Within SCAN, monoclinic Ga2AlSb3 (space group Cm) (Cm order) (remark: doubtful: it includes the strain energy of another functional's geometry) is found to have a formation energy per atom of -0.17 eV/atom.

Within PET-OMat-S (machine-learned potential), cubic K2AuSbCl6 (space group Fm-3m) is found to have a formation energy per atom of -1.27 eV/atom.

cubic Gd3Au6Ga2 (space group Im-3m) was studied in PBE+U, where its formation energy per atom equals -0.54 eV/atom.

L12 MgAg3 (space group Pm-3m) was studied in SCAN, where its formation energy per atom equals -0.16 eV/atom.